Calculated properties

Mn4Se5S (space group C2/m)
functional: r2SCAN
average Bader charge of Mn: 1.22 e
average Bader charge of Se: -0.75 e
average Bader charge of S: -1.12 e

Ba2GeS4 (space group Pnma)
functional: r2SCAN+rVV10
average Bader charge of Ba: 1.53 e
average Bader charge of Ge: 1.43 e
average Bader charge of S: -1.12 e

CsCaYI6 (space group P-31c)
functional: r2SCAN+rVV10
average Bader charge of Cs: 0.84 e
average Bader charge of Ca: 1.53 e
average Bader charge of Y: 2.00 e
average Bader charge of I: -0.73 e

cubic CaLaInGa (space group F-43m)
functional: r2SCAN
average Bader charge of Ca: 1.32 e
average Bader charge of La: 1.23 e
average Bader charge of In: -1.30 e
average Bader charge of Ga: -1.24 e

rhombohedral Rb₂YGaCl₆ (space group R-3)
functional: r2SCAN+rVV10
average Bader charge of Rb: 0.89 e
average Bader charge of Y: 2.16 e
average Bader charge of Ga: 0.76 e
average Bader charge of Cl: -0.78 e

monoclinic Tl₄OIF (space group P2₁/m)
functional: r2SCAN+rVV10
average Bader charge of Tl: 0.65 e
average Bader charge of O: -1.18 e
average Bader charge of I: -0.59 e
average Bader charge of F: -0.81 e

tetragonal Ta₈Ir (space group I4/mmm)
functional: r2SCAN
average Bader charge of Ta: 0.23 e
average Bader charge of Ir: -1.80 e

orthorhombic Y₄InTe₃ (space group Cmmm)
functional: r2SCAN+rVV10
average Bader charge of Y: 1.65 e
average Bader charge of In: -2.04 e
average Bader charge of Te: -1.51 e